Simulation summary

Calculations on Cd2 Ti3 [R-3m, No. 166] (at the lattice parameters of Ti3Al2) with GGA-PBEsol (remark: without LO-TO splitting) yield a highest optical phonon frequency at Γ of 263 1/cm.
Calculations on Li2 O4 U1 [I4/mmm, No. 139] with r2SCAN+D3(BJ) (remark: without LO-TO splitting) yield a highest optical phonon frequency at Γ of 781 1/cm.
Calculations on Au1 Co1 Cu1 [P3m1, No. 156] (+3% (11-20) biaxial strain, out-of-plane dimension fixed) with MACE-MPA-0 (machine-learned potential) (remark: without LO-TO splitting) yield a highest optical phonon frequency at Γ of 193 1/cm.
Calculations on AlB2-type VB2 ([0001] axis strained uniaxially by +1.5%) with LDA (remark: without LO-TO splitting) yield a highest optical phonon frequency at Γ of 969 1/cm.